crystal & symmetry & case & theory & remark & result \\
\hline
H/Si(110) (H-capped everywhere but the reacting site) & - & band of the bend of SiH bonded to three Si (2 modes per cell) at the reacting site after the step GeH4(g) → GeH3* + H* (at two bonded surface atoms (bare Si and bare Si)), cell covering 1.3 square nanometres & r2SCAN+rVV10 & the product may have lower forms & intensity-weighted mean harmonic frequency 631 cm-1; harmonic vibrational frequency upon H-to-D isotopic substitution 482 cm-1 \\
amorphous SiO2 surface carrying 4.1 × 10¹⁴ OH/cm² & - & band of the Hf-N stretch of N bonded to two C and Hf (mixed with the rock of CH3 bonded to C; skeletal bend at N bonded to two C and Hf; the higher in wavenumber of 2 such; one mode per cell) at the reacting site before the step O-H* + O-Hf(NEtMe)3* → (O)2Hf(NEtMe)2* + HNEtMe (earlier: Hf(NEtMe)4 binds at O-H and loses NEtMe as HNEtMe), cell covering 1.5 square nanometres & DFT-PBEsol & such values missed their lab check in r2SCAN+rVV10; one small patch, and a learned potential made the glass & harmonic vibrational wavenumber ν̃ 570 cm-1 \\
beta-Si3N4 & P63/m & N on Si's site, charge +2, Cs symmetry, local vibrational mode: the 3rd highest of 4, mostly of atoms other than the defect's N, in a phonon gap & HSE06 at r2SCAN's lattice & its lab check passed, but had no case like this & ω_harm 841 cm-1 \\
hydroxylated (-111)-oriented monoclinic HfO2 surface with 2.3 × 10¹⁴ terminal and 2.3 × 10¹⁴ bridging OH per cm² & - & band of the rock of CH3 bonded to C (mixed with the twist of CH2 bonded to C and S; C-C stretch of CH3 bonded to C; the higher in wavenumber of 2 such; 2 modes per cell) at the reacting site after the step OH* + EtSH → SEt* + H2O, cell covering 1.3 square nanometres & DFT-PBEsol & such values missed their lab check in r2SCAN+rVV10; the product may have lower forms & intensity-weighted mean harmonic frequency 1027 cm-1 \\